| formula | symmetry | functional | remark | energy of mixing ΔE_mix (reference states: Ga2Te5 and Al2Te5, both in space group Cmc21) [meV/atom] |
|---|---|---|---|---|
| Al3GaTe10 | #8 | DFT-LDA | doubtful: it includes the strain energy of another functional's geometry | -0.441 |
| AlGaTe5 | #36 | r²SCANh | doubtful: it includes the strain energy of another functional's geometry | 0.606 |